harmonic phonons in HSE06 (as a correction to r²SCAN's) predicts that Li4TaNb3O12 (R3) has a mean phonon frequency by HSE06 of 375 cm⁻¹, a zero-point energy by HSE06 of 69.8 meV per atom, a lowest phonon among the waves that double the cell (negative if imaginary) by HSE06 of 61 cm⁻¹, a top of the phonon spectrum by HSE06 of 920 cm⁻¹, a root-mean-square displacement of Li along one axis at 0 K by HSE06 of 0.091 Å and a mean force constant of Li by HSE06 of 45 N/m.

harmonic phonons in HSE06 (as a correction to r²SCAN's) predicts that MoN2 (P-6m2) has a mean phonon frequency by HSE06 of 569 cm⁻¹, a zero-point energy by HSE06 of 105.8 meV per atom, a lowest frequency by HSE06 among the waves that double the primitive cell (negative if imaginary) of 166 cm⁻¹ and a top of the phonon spectrum by HSE06 of 1161 cm⁻¹.

harmonic phonons in HSE06 (with r²SCAN's Born charges) predicts that CuSrBS₄ (#82) has a mean phonon frequency by HSE06 of 266 cm⁻¹, a zero-point energy by HSE06 of 49.5 meV per atom, a lowest phonon among the waves that double the cell (negative if imaginary) by HSE06 of 68 cm⁻¹, a top of the phonon spectrum by HSE06 of 655 cm⁻¹, a mean force constant of Cu by HSE06 of 150 N/m and a mean frequency of Cu's vibrations by HSE06 of 173 cm⁻¹.